First-principles data

We ran r2SCAN on orthorhombic HfTaN2 (Pbcm) and found that its atomic volume is 11.1 Å³/atom.
We ran HSE06 on cubic Cu4TiTe4 (P-43m) and found that its calculated band-gap energy is 1.67 eV.
When the (001) face of orthorhombic Sr4Zn3Al (Pmm2) is calculated with r2SCAN, the non-dissociative NH3 adsorption energy with the r2SCAN functional is -0.66 eV.
We ran r2SCAN+rVV10 on tetragonal Li4CuAgGe2 (I-42d) and found that its shear elastic modulus is 39 GPa and its Young's modulus is 98 GPa.
We ran r2SCAN on the (10-1) face of triclinic K8Ag8Bi7GaCl40 (P-1) and found that its surface energy per unit area is 0.14 J/m^2.
When orthorhombic BPS4 (I222) is calculated with r2SCAN+rVV10, the D_calc is 2.17 g/cc, the energy relative to competing phases is 13 meV per atom and the atomization energy per atom is 4.03 eV atom⁻¹. As measured, it has a density of 1.98 g/cm³ (α, orthorhombic, experimental, not X-ray).
When orthorhombic Zr4SiN2 (Cmcm) (temperature: 1600) is calculated with PET-MAD, the thermal expansion anisotropy (α_max − α_min along the cell axes) from 300 K to 1600 K in MD with a universal potential is 2.1 ppm/°C.
We ran r2SCAN+rVV10 on rhombohedral HfNi3 (R-3m) and found that its D_calc is 11.83 g/cc, its energy relative to competing phases is -57 meV per atom, its atomization energy per atom is 5.86 eV atom⁻¹ and its total density of states (TDOS) at E_F is 0.24 per eV per atom.